GGA-PBEsol run on orthorhombic calcium cobalt copper oxide Ca₂Co₂CuO₅ (Amm2, #38) (remark: doubtful: the cell and its end members may not have kept one structure) finished: mixing energy relative to Ca₂Cu₃O₅ and Ca₂Co₃O₅ in the Cmmm structure = 5.710 meV per atom